Computed values

Within r2SCAN+rVV10, the band of the rock of CH3 bonded to N (mixed with the rock of CH3 bonded to C; the higher in wavenumber of 2 such; 2 modes per cell) at the reacting site before the step O-H* + (O)2Hf(NEtMe)2* → (O)3Hf(NEtMe)* + HNEtMe (earlier: Hf(NEtMe)4 binds at O-H and loses NEtMe as HNEtMe, then the grafted group loses NEtMe as HNEtMe to another O-H) on a-SiO2 terminated by OH at an areal density of 4.1 nm⁻² (1.5 nm² surface cell) (remark: one small patch, and a learned potential made the glass) is found to have a weight of the assigned motion in the band of 35 %.